{"compound": "Hf3SiO8", "space_group": "P-43m", "method": "PBEsol", "GH [GPa]": 100.3, "Young's modulus (Voigt–Reuss–Hill average) [GPa]": 265.9, "elastic modulus C11 [GPa]": 420.9, "elastic modulus C12 [GPa]": 170.9, "elastic modulus C44 [GPa]": 86.52}
{"compound": "Mg4AuCu", "space_group": "I422", "method": "PET-MAD-S 1.6 (machine-learned potential)", "GH [GPa]": 21.77, "Young's modulus (Voigt–Reuss–Hill average) [GPa]": 58.14, "elastic modulus C11 [GPa]": 73.56, "elastic modulus C12 [GPa]": 60.57, "elastic modulus C13 [GPa]": 38.00, "elastic modulus C33 [GPa]": 109.5}
{"compound": "Cu2HgBr2I2", "space_group": "P1", "method": "GFN1-xTB (tight binding)", "GH [GPa]": 9.70, "Young's modulus (Voigt–Reuss–Hill average) [GPa]": 25.06, "Hill-averaged Poisson ratio": 0.291, "speed of sound (longitudinal, polycrystalline) [km/s]": 2.429, "polycrystalline shear wave velocity [km/s]": 1.318}
{"compound": "AlAsGa₃Sb₃", "space_group": "Pm, monoclinic", "method": "PET-OMat-S (machine-learned potential)", "GH [GPa]": 29.46, "Young's modulus (Voigt–Reuss–Hill average) [GPa]": 73.14, "maximum zone-centre vibrational frequency of the computational cell [1/cm]": 317.3, "Ga₃AlAs₄–Ga₃AlSb₄ mixing energy (Pm endmembers as reference) [meV/atom]": 26.38, "Hill-averaged Poisson ratio": 0.241, "empirically estimated Vickers hardness [GPa]": 4.449}